RPBE run on Mg₃ZrCd₄ (001) surface (space group #123) (remark: on the Mg side of (001), next to Mg) finished: DFT-RPBE H₂ dissociation barrier starting from the gas-phase molecule = 1.163 eV, RPBE transition-state energy for H₂ dissociation = 1.16 eV, RPBE energy of H₂ fragments coadsorbed on neighboring sites = 0.00 eV
RPBE run on MgZr₄N₅ (001) surface (space group #87) (remark: on (001), next to N and Zr) finished: DFT-RPBE H₂ dissociation barrier starting from the gas-phase molecule = 0.76 eV, RPBE transition-state energy for H₂ dissociation = 0.76 eV, RPBE energy of H₂ fragments coadsorbed on neighboring sites = 0.59 eV
RPBE run on 1T-titanium(IV) sulfide (0001) surface (remark: on (0001), nearest to S) finished: DFT-RPBE H₂ dissociation barrier starting from the gas-phase molecule = 2.05 eV, RPBE transition-state energy for H₂ dissociation = 2.05 eV, RPBE energy of H₂ fragments coadsorbed on neighboring sites = 1.43 eV
RPBE run on LuCuO₂ (01-12) surface (space group #166) (remark: on (01−12), next to Lu and O) finished: DFT-RPBE H₂ dissociation barrier starting from the gas-phase molecule = 0.995 eV, RPBE transition-state energy for H₂ dissociation = 1.00 eV
RPBE run on BaCu3O4 (space group Cmmm), (001) surface (remark: on (001), next to Ba, Cu and O) finished: DFT-RPBE H₂ dissociation barrier starting from the gas-phase molecule = 0.79 eV, RPBE transition-state energy for H₂ dissociation = 0.79 eV
RPBE run on Pd₁₃Se₂ (001) surface (space group #2) (remark: on (001), next to Pd) finished: DFT-RPBE H₂ dissociation barrier starting from the gas-phase molecule = 0.01 eV, activation barrier E_a for H₂(ads) dissociation calculated with the RPBE functional = 0.21 eV, RPBE transition-state energy for H₂ dissociation = 0.01 eV, RPBE energy of H₂ fragments coadsorbed on neighboring sites = -0.47 eV
RPBE run on TmMgAu (11-21) surface (space group #189) (remark: on the TmAu side of (11−21), next to Tm) finished: DFT-RPBE H₂ dissociation barrier starting from the gas-phase molecule = 0.153 eV, RPBE transition-state energy for H₂ dissociation = 0.15 eV
RPBE run on MoMn₂B₄ (112) surface (space group #71) (remark: on (112), next to B and Mo) finished: DFT-RPBE H₂ dissociation barrier starting from the gas-phase molecule = 0.11 eV, activation barrier E_a for H₂(ads) dissociation calculated with the RPBE functional = 0.28 eV, RPBE transition-state energy for H₂ dissociation = 0.11 eV
RPBE run on Mn₇ZnN₂ (001) surface (space group #123) (remark: on the MnZn side of (001), nearest to Mn) finished: DFT-RPBE H₂ dissociation barrier starting from the gas-phase molecule = 0.047 eV
RPBE run on orthorhombic nickel monogermanide (011) surface (space group #62) (remark: on (011), next to Ni) finished: DFT-RPBE H₂ dissociation barrier starting from the gas-phase molecule = 0.57 eV, RPBE transition-state energy for H₂ dissociation = 0.57 eV, RPBE energy of H₂ fragments coadsorbed on neighboring sites = 0.16 eV
RPBE run on orthorhombic triiron boride (011) surface (space group #62) (remark: on (011), nearest to Fe) finished: DFT-RPBE H₂ dissociation barrier starting from the gas-phase molecule = 0.03 eV, RPBE transition-state energy for H₂ dissociation = 0.03 eV
RPBE run on ScNiIn (space group Pmma), (001) surface (remark: on (001), next to Ni) finished: DFT-RPBE H₂ dissociation barrier starting from the gas-phase molecule = 0.51 eV, RPBE transition-state energy for H₂ dissociation = 0.51 eV, RPBE energy of H₂ fragments coadsorbed on neighboring sites = 0.42 eV
RPBE run on Mg₂PdAg (001) surface (space group #123) (remark: on the Mg side of (001), next to Mg and Pd) finished: DFT-RPBE H₂ dissociation barrier starting from the gas-phase molecule = 1.07 eV, RPBE transition-state energy for H₂ dissociation = 1.07 eV, RPBE energy of H₂ fragments coadsorbed on neighboring sites = 0.26 eV
RPBE run on Ni₂BeSi (110) surface (space group #225) (remark: on (110), next to Ni) finished: DFT-RPBE H₂ dissociation barrier starting from the gas-phase molecule = 0.38 eV, RPBE transition-state energy for H₂ dissociation = 0.38 eV
RPBE run on V₅Te₄ (20-1) surface (space group #12) (remark: on (20−1), next to V) finished: DFT-RPBE H₂ dissociation barrier starting from the gas-phase molecule = 1.594 eV, RPBE transition-state energy for H₂ dissociation = 1.59 eV, RPBE energy of H₂ fragments coadsorbed on neighboring sites = 1.32 eV
RPBE run on Ta₄N₅ (001) surface (space group #87) (remark: on (001), next to N and Ta) finished: DFT-RPBE H₂ dissociation barrier starting from the gas-phase molecule = 0.66 eV, RPBE transition-state energy for H₂ dissociation = 0.66 eV
RPBE run on TaGa₃ (112) surface (space group #139) (remark: on (112), nearest to Ta) finished: DFT-RPBE H₂ dissociation barrier starting from the gas-phase molecule = 0.03 eV
RPBE run on Fe₃CoGa (100) surface (space group #8) (remark: on the FeGa side of (100), next to Fe) finished: DFT-RPBE H₂ dissociation barrier starting from the gas-phase molecule = 0.11 eV, RPBE transition-state energy for H₂ dissociation = 0.11 eV
RPBE run on Sc₃AsTe₂ (01-12) surface (space group #166) (remark: on (01−12), next to Sc) finished: DFT-RPBE H₂ dissociation barrier starting from the gas-phase molecule = 0.62 eV, RPBE transition-state energy for H₂ dissociation = 0.62 eV, RPBE energy of H₂ fragments coadsorbed on neighboring sites = 0.21 eV
RPBE run on TaMoN (space group P4/nmm), (001) surface (remark: on (001), next to N and Ta) finished: DFT-RPBE H₂ dissociation barrier starting from the gas-phase molecule = 0.80 eV, RPBE transition-state energy for H₂ dissociation = 0.80 eV, RPBE energy of H₂ fragments coadsorbed on neighboring sites = 0.66 eV
RPBE run on TmMgIn (11-21) surface (space group #189) (remark: on the MgIn side of (11−21), next to Tm) finished: DFT-RPBE H₂ dissociation barrier starting from the gas-phase molecule = 0.059 eV
RPBE run on CaGd₂Ni₂Sn₇ (151) surface (space group #65) (remark: on (151), next to Ni) finished: DFT-RPBE H₂ dissociation barrier starting from the gas-phase molecule = 0.364 eV, RPBE transition-state energy for H₂ dissociation = 0.36 eV
RPBE run on TaGeAs (001) surface (space group #129) (remark: on (001), next to As and Ta) finished: DFT-RPBE H₂ dissociation barrier starting from the gas-phase molecule = 1.047 eV, RPBE transition-state energy for H₂ dissociation = 1.05 eV, RPBE energy of H₂ fragments coadsorbed on neighboring sites = 0.34 eV
RPBE run on L10 CuAu (101) surface (space group #123) (remark: on (101), next to Au and Cu) finished: DFT-RPBE H₂ dissociation barrier starting from the gas-phase molecule = 0.85 eV, RPBE transition-state energy for H₂ dissociation = 0.85 eV, RPBE energy of H₂ fragments coadsorbed on neighboring sites = 0.68 eV
RPBE run on KMg3Al8 (space group P3m1), (0001) surface (remark: on the first side of (0001), nearest to Al and Mg) finished: DFT-RPBE H₂ dissociation barrier starting from the gas-phase molecule = 0.83 eV, RPBE transition-state energy for H₂ dissociation = 0.83 eV, RPBE energy of H₂ fragments coadsorbed on neighboring sites = 0.14 eV
RPBE run on Ag₂CdGeTeSe₃ (010) surface (space group #8) (remark: on (010), next to Cd and Se) finished: DFT-RPBE H₂ dissociation barrier starting from the gas-phase molecule = 1.20 eV, RPBE transition-state energy for H₂ dissociation = 1.20 eV
RPBE run on MgPt (101) surface (space group #123) (remark: on (101), nearest to Pt) finished: DFT-RPBE H₂ dissociation barrier starting from the gas-phase molecule = 0.37 eV, RPBE transition-state energy for H₂ dissociation = 0.37 eV
RPBE run on Zr₅BN₄ (001) surface (space group #87) (remark: on (001), next to B and Zr) finished: DFT-RPBE H₂ dissociation barrier starting from the gas-phase molecule = 0.33 eV, RPBE transition-state energy for H₂ dissociation = 0.33 eV, RPBE energy of H₂ fragments coadsorbed on neighboring sites = -0.03 eV
RPBE run on fct CoPt (101) surface (remark: on (101), next to Co and Pt) finished: DFT-RPBE H₂ dissociation barrier starting from the gas-phase molecule = 0.18 eV, RPBE transition-state energy for H₂ dissociation = 0.18 eV, RPBE energy of H₂ fragments coadsorbed on neighboring sites = -0.39 eV
RPBE run on Ir₄CuB₃ (001) surface (space group #47) (remark: on the Ir side of (001), nearest to Ir) finished: DFT-RPBE H₂ dissociation barrier starting from the gas-phase molecule = 0.15 eV, RPBE transition-state energy for H₂ dissociation = 0.15 eV, RPBE energy of H₂ fragments coadsorbed on neighboring sites = -1.04 eV
RPBE run on Mg₂Pd₅Cu (201) surface (space group #55) (remark: on (201), nearest to Pd) finished: DFT-RPBE H₂ dissociation barrier starting from the gas-phase molecule = 0.04 eV
RPBE run on La₄SbTe₃ (100) surface (space group #139) (remark: on (100), next to La) finished: DFT-RPBE H₂ dissociation barrier starting from the gas-phase molecule = 1.208 eV, RPBE transition-state energy for H₂ dissociation = 1.21 eV, RPBE energy of H₂ fragments coadsorbed on neighboring sites = 0.76 eV